Calculated properties

cubic ordered Ta1.75Nb1.25Cr (P-43m) by WC (remark: doubtful: it includes the strain energy of another functional's geometry) → ΔH_mix relative to Nb3Cr (Fm-3m) and Ta3Cr (Fm-3m) -18.24 meV atom⁻¹